| formula | case | functional | remark | result |
|---|---|---|---|---|
| gas-phase reaction Cu(NEtMe) → CuH + MeN=CHMe | - | PBE0-D3(BJ) | - | magnitude of the imaginary frequency at the transition state 987 cm^-1; C-H distance of the breaking bond at the TS 1.488 Å; Cu-N distance of the breaking bond at the TS 1.963 Å; transition-state Cu-H bond length (bond being formed) 1.638 Å |
| amorphous SiO$_2$ with 4.1 OH per 100 Å² of surface | reaction BuCCH → C6H10(HO)* (in which the surface's Si-O bond parts, with what it took from the surface in brackets; BuCCH = 1-hexyne), 1.45 nm² slab cell, gas phase at 10 Pa | transition-state theory on ωB97M-V//r2SCAN+rVV10 | r2SCAN+rVV10 missed its lab check on sticking probabilities; one patch of a glass that a learned potential made; the slab has a lower form; with estimated vibrations | log10 of the site-normalised net rate (s⁻¹) at 150 °C, parallel reactions not considered -19.9; log10 of the site-normalised net rate (s⁻¹) at 250 °C, parallel reactions not considered -16.4; log10 of the site-normalised net rate (s⁻¹) at 350 °C, parallel reactions not considered -14.0; log10 of the site-normalised net rate (s⁻¹) at 450 °C, parallel reactions not considered -12.3 |
| interstitial N at the RuAl(110)/Si-terminated 3C-SiC(111) interface | 1 solute per 1.64 nm², 13:20 surface unit cell match, twist angle 16.1°, SiC strain 0.8% and -1.3% | RPBE | the same calculation in r2SCAN missed its lab check; an idealized interface, with no sites tried inside the SiC; includes a transfer of charge that parted faces wouldn't have | ΔW$_{sep}$ per solute atom (Rice-Wang), solute on the SiC fracture surface, negative for embrittlement -0.66 eV |
| interstitial oxygen in amorphous indium gallium zinc oxide (In:Ga:Zn = 3:1:2) | peroxo site (q = 0 geometry), O(1)–In 2.15/2.17 Å, O(2)–Zn 2.00 Å, O(2)–In 2.26 Å | HSE06 (relaxed in HSE06) | a learned potential made the glass; not checked against measurements, and a related check on crystals missed; one site in one model | effective correlation energy U -0.54 eV |